crystal  symmetry  case  functional  remark  E_f [eV]
LiTcF6  No. 225  neutral antisite technetium on the lithium sublattice, 32-atom simulation cell, with respect to the elemental phases  OFR2  doubtful: it includes the strain energy of another functional's geometry  3.95
SrMnP  P4/nmm  neutral Sr vacancy, 24-atom cell, from the pure elements  MACE-MPA-0 (machine-learned potential)  -  1.95
In2GaAl3Sb6  Pmm2  neutral Ga-on-In antisite, 48-atom cell, from the pure elements  r2SCAN+D4  -  0.02
Ga5AlPSb5  No. 1  neutral antisite aluminum on the antimony sublattice (site 3 of 5), 24-atom simulation cell, with respect to the elemental phases  HSE  doubtful: it includes the strain energy of another functional's geometry  2.10
La2CoNiN  P4/mmm  neutral N vacancy, 30-atom cell, from the pure elements  GGA-PBEsol  -  3.78
Cd3Ga2GeO8  No. 8  neutral cadmium vacancy (site 2 of 3), 28-atom simulation cell, with respect to the elemental phases  r2SCAN+D3(BJ)-ATM  doubtful: it includes the strain energy of another functional's geometry  4.27
Y3O  P6322  neutral O interstitial, 24-atom cell, Y-rich  r²SCAN  -  -0.09
Pt5CuP  No. 123  neutral nitrogen in an interstitial position, 28-atom simulation cell, with respect to the elemental phases  GGA-PBEsol  -  2.07
Co2AuSe4  No. 141  neutral boron in an interstitial position, 28-atom simulation cell, with respect to the elemental phases  HSE  doubtful: it includes the strain energy of another functional's geometry  1.82
ordered GaP0.375As0.625  No. 8  neutral phosphorus vacancy (site 1 of 3), 32-atom simulation cell, with respect to the elemental phases  PBEsol+D3(BJ)  doubtful: it includes the strain energy of another functional's geometry  3.10
Ti3HfCN3  No. 221  neutral antisite nitrogen on the carbon sublattice, 32-atom simulation cell, with respect to the elemental phases  GGA-PBEsol  -  -1.70
RhIn2S4  Imma  neutral In vacancy (4-fold site), 28-atom cell, from the pure elements  PET-MAD-S 1.6 (machine-learned potential)  -  0.43